Simulation summary

Au2O3 (space group Fdd2), N substituting for O (2-fold site), 16.7% N
functional: DFT (PBE)
net μ_spin per cell: 1 Bohr magnetons